{"compound": "clean (001)-oriented C54 TiSi₂ surface", "system": "surface Ti atom (bonded to 8 Si, and to F of the adsorbate; 0.1 Å above the adsorbate-free surface's top heavy atom) beside intact adsorbed WF6, θ = 0.64 nm⁻²", "method": "r2SCAN+rVV10", "remark": "the thin slab distorts; the surface is metastable, as it has a lower form; at best metastable, as a reacted form is lower", "shortest Ti-Si bond distance [Å]": 2.57, "length of the longest titanium–silicon bond [Å]": 2.94, "substrate–adsorbate bond distance d(Ti–F) [Å]": 1.94}